crystal & symmetry & method & cohesion energy calculated with SO coupling [eV per atom] \\
\hline
K2LaTa5O15 & P4/mbm & r2SCAN & 6.90 \\
CaMg3Ta2N6 & C2/m & r2SCAN & 5.53 \\
triclinic C$_{16}$H$_{24}$Cl$_{6}$N$_{2}$Pt & P$\bar{1}$, No. 2 & r2SCAN+rVV10 & 4.40 \\
monoclinic LaO$_{6}$TaTi & C2, No. 5 & r2SCAN & 7.13 \\
orthorhombic CoLiPtS$_{4}$ & Imma, No. 74 & r2SCAN & 4.02 \\
orthorhombic Lu$_{3}$O$_{7}$Ta & Pnma, No. 62 & r2SCAN & 7.27 \\
orthorhombic Rb$_{4}$S$_{11}$Ta$_{2}$ & Pca2$_{1}$, No. 29 & r2SCAN+rVV10 & 4.20 \\
YTi4Ir5 & P4/mmm & r2SCAN & 6.36 \\